Simulation summary

Formula	Space group	System	Theory	Remark	Result
orthorhombic IrMgO₄	Pnc2, No. 30	P_{O} (next to 2 Ir and 1 Mg), 1-in-16 replacement	vdW-DF2	doubtful: it includes the strain energy of another functional's geometry	energy of substitution 1.94 eV
tetragonal Ga₆PtSr	P4/mmm, No. 123	neutral Ga_{Pt}, 32 atoms/cell	r²SCAN	-	average displacement of first-nearest-neighbor atoms away from the defect site 0.072 angstrom; maximum atomic displacement in the host lattice 0.072 angstrom
orthorhombic Li₂K₄AsSb	Amm2, No. 38	-	GGA-PBEsol	-	cell volume per atom 32.2 Å3/atom
tetragonal VTiO₄	I4₁md, No. 109	N_{O} (next to 1 Ti and 2 V), 1-in-24 replacement	GGA-PBEsol	-	energy of substitution 3.16 eV